When SrLaAuZn in P4mm is calculated with r²SCAN, the width of hyperbolic range is 0.00 eV and the mean interband ε2 from 800 to 2500 nm is 40. When SrAgAl3 in Cmcm is calculated with r²SCAN, the width of hyperbolic range is 0.00 eV and the mean interband ε2 from 800 to 2500 nm is 36. When Pd5LaGe2 in Immm, No. 71 is calculated with r²SCAN, the width of hyperbolic range is 0.00 eV and the mean interband ε2 from 800 to 2500 nm is 39. When GaZn2CuLa in Imm2, No. 44 is calculated with r²SCAN, the width of hyperbolic range is 0.00 eV and the mean interband ε2 from 800 to 2500 nm is 39. We ran r²SCAN on CrTiGe in I4/mmm, No. 139 and found that its width of hyperbolic range is 0.00 eV and its mean interband ε2 from 800 to 2500 nm is 34. When Al2Au2Pd in Cmc21, No. 36 is calculated with r²SCAN, the width of hyperbolic range is 0.00 eV and the mean interband ε2 from 800 to 2500 nm is 35. We ran r²SCAN on AgPd3Sr4 in Pmm2, No. 25 and found that its width of hyperbolic range is 0.00 eV and its mean interband ε2 from 800 to 2500 nm is 19. When Cu2PdMg8 in Immm, No. 71 is calculated with r²SCAN, the width of hyperbolic range is 0.00 eV and the mean interband ε2 from 800 to 2500 nm is 39. We ran r²SCAN on PdNb2Ti in P4mm, No. 99 and found that its width of hyperbolic range is 0.00 eV and its mean interband ε2 from 800 to 2500 nm is 62. We ran r²SCAN on Ag2Ba in I41/amd, No. 141 and found that its width of hyperbolic range is 0.00 eV and its mean interband ε2 from 800 to 2500 nm is 26. When CuTi10Sb5 in I422, No. 97 is calculated with r²SCAN, the width of hyperbolic range is 0.00 eV and the mean interband ε2 from 800 to 2500 nm is 38. We ran r²SCAN on ErPt2Si2 in P4/nmm and found that its width of hyperbolic range is 0.00 eV and its mean interband ε2 from 800 to 2500 nm is 21. When HgAsP in Cm, No. 8 is calculated with r2SCAN+rVV10, the width of hyperbolic range is 0.09 eV and the mean interband ε2 from 800 to 2500 nm is 6.7. We ran r²SCAN on Zn12Ba in I4/mmm, No. 139 and found that its width of hyperbolic range is 0.00 eV and its mean interband ε2 from 800 to 2500 nm is 61. When NiCuZn in I4mm is calculated with r²SCAN, the width of hyperbolic range is 0.00 eV and the mean interband ε2 from 800 to 2500 nm is 31. We ran r2SCAN+rVV10 on SnInSe2 in R-3m, No. 166 and found that its width of hyperbolic range is 0.00 eV and its mean interband ε2 from 800 to 2500 nm is 9.5. When CaAuZn2 in Cmcm is calculated with r²SCAN, the width of hyperbolic range is 0.00 eV and the mean interband ε2 from 800 to 2500 nm is 55. When BaPd2In5 in Immm is calculated with r²SCAN, the width of hyperbolic range is 0.00 eV and the mean interband ε2 from 800 to 2500 nm is 44. We ran r²SCAN on In4AuBa in Cmcm, No. 63 and found that its width of hyperbolic range is 0.00 eV and its mean interband ε2 from 800 to 2500 nm is 56. We ran r²SCAN on Ga3In3AuGe2 in P-62m, No. 189 and found that its width of hyperbolic range is 0.00 eV and its mean interband ε2 from 800 to 2500 nm is 94. We ran r²SCAN on BiLu2O2 in I4/mmm, No. 139 and found that its width of hyperbolic range is 1.98 eV and its mean interband ε2 from 800 to 2500 nm is 3.3. When Ca3Pd8Zn in R3m is calculated with r²SCAN, the width of hyperbolic range is 0.00 eV and the mean interband ε2 from 800 to 2500 nm is 45. We ran r²SCAN on MgCuAl3 in Pnma and found that its width of hyperbolic range is 0.00 eV and its mean interband ε2 from 800 to 2500 nm is 62. When Cu7Mg2Ca3 in R-3m, No. 166 is calculated with r²SCAN, the width of hyperbolic range is 0.00 eV and the mean interband ε2 from 800 to 2500 nm is 41.